| Crystal | Symmetry | Case | Theory | Remark | Result |
|---|---|---|---|---|---|
| KMo2O2Cl7 | C2/c, No. 15 | S on the Cl site (site 4 of 4), substituted fraction x = 1/14 | WC | doubtful: it includes the strain energy of another functional's geometry | substitutional energy 1.25 eV |
| BaPdS2 | Cmcm, No. 63 | O on the S site, substituted fraction x = 1/16 | r2SCAN meta-GGA | - | lattice parameter a 6.803 Å; lattice parameter b 10.57 Å; c 5.675 Å; average of the 2 shortest interatomic distances from the doping site 2.087 Å; ΔV_atom/V_atom -1.243 % |
| Ti2Fe3Sb2 | R3m | - | MACE-MPA-0 (machine-learned potential) | - | shear modulus (VRH average) 72.93 GPa; modulus of elasticity (Hill average) 194.4 GPa; elastic modulus C11 296.5 GPa; elastic modulus C12 149.2 GPa; elastic modulus C13 143.2 GPa; elastic modulus C33 283.7 GPa |
| NbCoPtAl | F222 | - | PBEsol+DMFT | - | largest paramagnetic-state d-shell local moment at long times 0.745 μB; maximum short-time (τ = 0) d-shell moment 1.712 μB |
| Y2CoZn | Fm-3m, No. 225 | Cu on the Co site, substituted fraction x = 1/8 | DFT (PBEsol) | - | DOS near EF (about ±0.4 eV) 0.714 states/eV per atom |
| RuPd7 | Fm-3m, No. 225 | Mo on the Ru site, substituted fraction x = 1/4 | HLE17 | doubtful: a missing or small moment may come from starting with too little spin, or none | net spin magnetisation per cell 0.009 μB; maximum site-projected spin moment 0.002 μB |
| Mg2Cd3SeTe4 | R3m | - | MACE-MPA-0 (machine-learned potential) | - | elastic modulus C44 10.36 GPa; polycrystalline Poisson's ratio ν (Hill average) 0.341; aggregate compressional wave velocity VP 3.303 km s⁻¹; transverse sound velocity vt of the polycrystalline aggregate 1.623 km s⁻¹; Debye temperature (elastic) 166.7 K |
| FrK2F3 | P-3m1 | - | DFT (PBEsol) | - | formation energy per atom -2.63 eV atom⁻¹ |
| Y4AgSeS2 | P2/m, No. 10 | neutral Se on the S site (site 1 of 2), 32-atom host supercell | r2SCAN meta-GGA | - | DOS near EF (about ±0.4 eV) 0.511 states/eV per atom |
| Zr4Zn3Al | P4/mmm, No. 123 | neutral Al on the Zn site (site 1 of 2), 32-atom host supercell | HISS | - | DOS near EF (about ±0.4 eV) 0.510 states/eV per atom |
| In2Al4P5As | P3m1, No. 156 | neutral Al-site vacancy (site 3 of 4), 48-atom host supercell | r2SCAN meta-GGA | doubtful: the moment doesn't fit the electron count, so bands are partly filled on this k-mesh | net spin magnetisation per cell 1.444 μB; maximum site-projected spin moment 0.287 μB |
| CoCu3Au4In4 | P2/m | - | DFT (PBEsol) | - | formation energy per atom -0.04 eV atom⁻¹ |
| HfAgZn(10-10) surface | P-62m, No. 189 | 6.7 Å thin film | HSE06 hybrid DFT | - | theoretical bandgap 0.00 eV |
| Cd5HgS3Se3 | Cm, No. 8 | - | r2SCAN meta-GGA | - | directional harmonic mean hole mass ⟨1/mh*⟩⁻¹ 0.237 m0; energy of mixing ΔE_mix (reference states: Hg2SSe and Cd2SSe, both in space group R3m) 4.875 meV per atom |
| Ca2MnPd9 | P4/mmm, No. 123 | neutral Ca on the Pd site (site 2 of 4), 24-atom host supercell | DFT-LDA | - | DOS near EF (about ±0.4 eV) 0.653 states/eV per atom; spin polarisation in the vicinity of the Fermi level 0.25 %; net spin magnetisation per cell 8.648 μB; maximum site-projected spin moment 3.908 μB |
| gamma-Nb4N3 | - | Al on the Nb site (5-fold site), substituted fraction x = 1/20 | HSE06 hybrid DFT | - | substitutional energy 0.88 eV |